Simulation summary

Task: estimate the r²SCAN result for interstitial H at the metastable form of the coincidence interface of C54 TiSi2(001) with N-terminated TiN(111) (one solute atom per 1.38 nm², matched at 7:19 surface cells, rotated by 4.2°, TiN strained by -3.1% and -3.6%, with a the shortest axis and c the longest) (remark: not checked against measurements; an idealized interface, with no sites tried inside the TiN; the clean interface may be only metastable).
Answer: segregation energy at the most stable site, relative to an interstitial site in bulk TiSi2 (negative = favourable) -0.71 eV

Task: estimate the r²SCAN result for interstitial F at the coherent interface of C54 TiSi2(001) with O-terminated α-quartz SiO2(0001) (one solute atom per 0.59 nm², matched at 1:1 surface cells, rotated by 0.1°, SiO2 strained by -2.9% and -3.4%, with a the shortest axis and c the longest) (remark: not checked against measurements; an idealized interface, with no sites tried inside the SiO2).
Answer: segregation energy at the most stable site, relative to an interstitial site in bulk TiSi2 (negative = favourable) -3.74 eV

Task: estimate the r²SCAN result for interstitial B at the coincidence interface of C54 TiSi2(001) with Si-terminated 3C-SiC(111) (one solute atom per 0.59 nm², matched at 3:7 surface cells, rotated by 10.7°, SiC strained by 1.6% and 1%, with a the shortest axis and c the longest) (remark: not checked against measurements; an idealized interface, with no sites tried inside the SiC).
Answer: segregation energy at the most stable site, relative to an interstitial site in bulk TiSi2 (negative = favourable) -0.30 eV

Task: estimate the r²SCAN result for interstitial C at the (011) twin boundary in C54 TiSi2 (most stable interstitial site, one solute atom per 1.13 nm², with a the shortest axis and c the longest) (remark: not checked against measurements).
Answer: segregation energy from the TiSi2 lattice interior, interstitial reference site (negative = stable segregation) -0.14 eV